Within r²SCAN, YHf₂N₃ (P-3m1, trigonal) (remark: doubtful: two programs disagree under PBEsol) is found to have an energy of formation of -1.9 eV per atom.

Within r²SCAN, ZnCdH2O2F2 (Pm) is found to have an energy of formation of -1.7 eV per atom.

VOCl₂Br (C2/m, monoclinic) was studied in HSE06+D3(BJ), where its energy of formation equals -1.4 eV per atom.

Hf₄GaSi (I422, tetragonal) was studied in BEEF-vdW, where its energy of formation equals -0.6 eV per atom.

Within GGA-PBEsol, Cs₅AuSOSe (P4mm, tetragonal) is found to have an energy of formation of -1.0 eV per atom.

Within TM, MgHfIrGa (F-43m, cubic) is found to have an energy of formation of -0.6 eV per atom.

Within PET-OMat-S (machine-learned potential), Ba₃Rh₆ZnCd₂ (C2/m, monoclinic) is found to have an energy of formation of -0.2 eV per atom.

Within r²SCAN, La₃Au (P4/mmm, tetragonal) is found to have an energy of formation of -0.4 eV per atom.